DFT results

We ran vdW-DF-C09 on HfZr2AuN [P4/mmm] and found that its density of states N(E) averaged over approximately EF ± 0.4 eV is 0.641 states/eV per atom and its excess enthalpy over a mechanical mixture of Pm-3m Hf3AuN and Pm-3m Zr3AuN is 0.725 meV atom⁻¹.
When a (100)-oriented tetragonal SrPtGa3 surface [I4mm] (10.9 Å film) is calculated with r2SCAN+SOC, the E_vac − EF is 3.82 eV.
When a (001) thin film of LaPdGe2 (about 9 Å thick, with Y for the outermost La) is calculated with DFT-PBEsol, the E_vac − EF is 4.23 eV.
When the (10-11) surface of SrRu2O6 [P-31m] (10.2 Å film) is calculated with DFT (LDA), the E_vac − EF is 5.16 eV.
We ran DFT (r2SCAN) on a (110)-oriented tetragonal Ti8Nb surface [I4/mmm] (12.3 Å film) and found that its specific surface energy is 1.82 J/m2.
We ran SCAN on the neutral B self-interstitial in monoclinic InAl2B3N6 [Cm] (36-atom cell) and found that its total spin moment per cell is 1 μ_B and its maximum site-projected spin moment is 0.258 μ_B.
We ran vdW-DF-C09 on ilmenite MgSnO3 and found that its formation energy is -2.28 eV atom⁻¹.
We ran r2SCAN+SOC on rhombohedral ScHfP2 [R-3m] and found that its theoretical energy band gap is 0.00 eV.
When Na6CrFeSi2C2O14 [Pm] is calculated with PET-OMat-S+D3(BJ) (machine-learned potential) (remark: not the ground state), the transverse acoustic velocity vT in polycrystalline form is 3.253 km s⁻¹ and the θD from the mean sound velocity is 478.0 K.
When rhombohedral ZnSnO3 [R32] is calculated with rigid-ion Morse (force field), the compression modulus is 160 GPa.
We ran r2SCAN+D3(BJ) on a 2D sheet of tetragonal ordered CuS0.5Te0.5 [P4mm] (4 layers) and found that its average nearest-neighbour interatomic distance is 2.358 Å, its z_max − z_min of the atomic positions is 20.01 Å and its mean interlayer distance is 5.611 Å.
When Nb3V3CoRh [R3] is calculated with HISS, the density of states N(E) averaged over approximately EF ± 0.4 eV is 0.443 states/eV per atom, the G_Hill is 102.1 GPa, the Young's modulus (Voigt–Reuss–Hill average) is 266.3 GPa, the highest zone-center phonon frequency of the computed cell is 324.6 cm⁻¹, the Poisson's ratio (Hill) is 0.304 and the speed of sound (longitudinal, polycrystalline) is 6.545 km s⁻¹.
We ran DFT (r2SCAN) on a (110)-oriented cubic IrRhAl2 surface [Fm-3m] (6.3 Å film) and found that its theoretical energy band gap is 0.00 eV.
When Se substituting for Cl in orthorhombic Rb2AgBr3Cl [Amm2] (25% Se) is calculated with optB86b-vdW, the density of states N(E) averaged over approximately EF ± 0.4 eV is 0.419 states/eV per atom.
We ran AM05 on Cd substituting for In in delafossite AgInO2 [R-3m] (1 in 7) (remark: doubtful: the moment doesn't fit the electron count, so bands are partly filled on this k-mesh) and found that its total spin moment per cell is 0.819 μ_B and its maximum site-projected spin moment is 0.065 μ_B.
When monoclinic Sr3Au4Al2 [C2/m] is calculated with DFT-PBEsol, the theoretical energy band gap is 0.00 eV.